ordered Hf0.5Zr0.5O2 (space group Pc), Ta-on-Hf substitution next to an O vacancy, polar orthorhombic phase, Hf and Zr in alternate (001) planes, charge -2, spin 1/2, on the O site with 1 Hf and 2 Zr at a mean 2.11 Å, about C1 symmetry, nucleus: Zr with 6 O at 2.16 to 2.46 Å and 1 Ta at 2.83 Å, 2.83 Å from the atom with the most spin
functional: r2SCAN on HSE06 geometries
net spin on the atom (in its Voronoi cell): 0.094 electrons

α-quartz SiO2 (space group P3221), Zr on Si's site next to interstitial Cu, charge +2, spin 1/2, about C1 symmetry, nucleus: Cu with 4 O at 1.88 to 2.28 Å, part of the defect and with the most spin
functional: PBEsol on HSE06 geometries
net spin on the atom (in its Voronoi cell): 0.608 electrons

3C-SiC (space group F-43m), Au on Si's site, 3C polytype, charge 0, spin 3/2, about Td symmetry, nucleus: C with 3 Si at 1.85 Å and 1 Au at 2.12 Å, 2.12 Å from the atom with the most spin, mean of 4 alike
functional: r2SCAN on HSE06 geometries
net spin on the atom (in its Voronoi cell): 0.383 electrons

zinc-blende GaP (space group F-43m), As on Ga's site, charge -1, spin 1/2, about C3v symmetry, nucleus: P with 3 Ga at 2.33 to 2.35 Å and 1 As at 2.42 Å, 2.42 Å from the atom with the most spin, mean of 3 alike
functional: PBEsol on HSE06 geometries
remark: a mean over unlike nuclei or directions
net spin on the atom (in its Voronoi cell): 0.107 electrons

monoclinic HfO2 (space group P21/c), Nb-on-Hf substitution next to a Sc-on-Hf substitution, charge -1, spin 1/2, about C1 symmetry, nucleus: Nb with 7 O at 1.96 to 2.28 Å, part of the defect and with the most spin
functional: PBEsol on HSE06 geometries
net spin on the atom (in its Voronoi cell): 0.691 electrons

baddeleyite (ZrO2), Hf-on-Zr substitution next to an Y-on-Zr substitution, charge +1, spin 1, about C1 symmetry, nucleus: Zr with 7 O at 2.09 to 2.18 Å, 2.18 Å from the atom with the most spin
functional: HSE06
net spin on the atom (in its Voronoi cell): -0.035 electrons
net s spin on the atom (in its PAW sphere): -0.006 electrons
net p spin on the atom (in its PAW sphere): -0.002 electrons
net d spin on the atom (in its PAW sphere): -0.026 electrons

C-type Y2O3, F-on-O substitution next to a F-on-O substitution, charge -1, spin 1/2, about C1 symmetry, nucleus: Y with 6 O at 2.24 to 2.37 Å, 3.74 Å from the atom with the most spin
functional: r2SCAN on HSE06 geometries
net spin on the atom (in its Voronoi cell): 0.117 electrons

β-Si3N4, Hf-on-Si substitution next to a N vacancy, charge 0, spin 1/2, on the N site with 3 Si at a mean 1.73 Å, about Cs symmetry, nucleus: Hf with 4 N at 2.01 to 2.74 Å, part of the defect and with the most spin
functional: PBEsol on HSE06 geometries
net spin on the atom (in its Voronoi cell): 0.260 electrons

hexagonal La2O3, Hf-on-La substitution next to a La vacancy, charge -1, spin 1/2, about C1 symmetry, nucleus: La with 8 O at 2.38 to 2.89 Å, 2.79 Å from the atom with the most spin
functional: PBEsol on HSE06 geometries
remark: this charge is never the stable one; not fully relaxed
net spin on the atom (in its Voronoi cell): -0.008 electrons

diamond-cubic Ge (space group Fd-3m), Bi on a lattice site next to C on a lattice site, at the measured lattice, charge 0, spin 1/2, about C3v symmetry, nucleus: Ge with 4 Ge at 2.45 Å, 10.5 Å from the atom with the most spin, mean of 3 alike
functional: DD-PBE0 on HSE06 geometries
net spin on the atom (in its Voronoi cell): 0.009 electrons

BN (space group F-43m), C-on-B substitution next to a Mg-on-B substitution, charge +1, spin 1/2, about Cs symmetry, nucleus: C with 4 N at 1.44 to 1.52 Å, part of the defect, 4.3 Å from the atom with the most spin
functional: r2SCAN on HSE06 geometries
net spin on the atom (in its Voronoi cell): 0.001 electrons

ZB InP, P-on-In antisite next to a Si-on-In substitution, charge +2, spin 1/2, about Cs symmetry, nucleus: P with 3 P at 2.24 to 2.25 Å, part of the defect, 2.8 Å from the atom with the most spin
functional: r2SCAN on HSE06 geometries
net spin on the atom (in its Voronoi cell): 0.215 electrons

wurtzite AlN, Hf-on-Al substitution next to a Hf-on-Al substitution, charge 0, spin 1, about Cs symmetry, nucleus: Hf with 5 N at 2.05 to 2.90 Å, part of the defect and with the most spin, mean of 2 alike
functional: DD-PBE0 on HSE06 geometries
remark: the ground state is unsure
net spin on the atom (in its Voronoi cell): 0.549 electrons

tetragonal rutile SnO2, Re-on-Sn substitution, charge +2, spin 1/2, about D2h symmetry, nucleus: Sn with 6 O at 2.04 to 2.14 Å, 3.22 Å from the atom with the most spin, mean of 2 alike
functional: DD-PBE0 on HSE06 geometries
net spin on the atom (in its Voronoi cell): 0.021 electrons

monoclinic Ga2O3, Li-on-Ga substitution next to a Si-on-Ga substitution, charge +1, spin 1, on the Ga site with 4 O at a mean 1.84 Å and the Ga site with 4 O at a mean 1.84 Å, about C1 symmetry, nucleus: Si with 4 O at 1.61 to 1.67 Å, part of the defect, 3.52 Å from the atom with the most spin
functional: PBEsol on HSE06 geometries
net spin on the atom (in its Voronoi cell): 0.000 electrons

zinc-blende Si0.5Ge0.5, vanadium at an interstitial site, an ordered alloy, charge 0, spin 1/2, about C3v symmetry, nucleus: V with 4 Si at 2.42 to 2.53 Å and 6 Ge at 2.78 to 2.85 Å, part of the defect and with the most spin
functional: r2SCAN on HSE06 geometries
remark: the ground state is unsure
net spin on the atom (in its Voronoi cell): 1.020 electrons

ZB GaAs, As-on-Ga antisite next to a Ga-on-As antisite, charge +1, spin 1/2, about Cs symmetry, nucleus: As with 4 Ga at 2.45 to 2.46 Å, 8.0 Å from the atom with the most spin, mean of 2 alike
functional: r2SCAN on HSE06 geometries
remark: probably depends on the cell's size; sensitive to the k-mesh
net spin on the atom (in its Voronoi cell): 0.024 electrons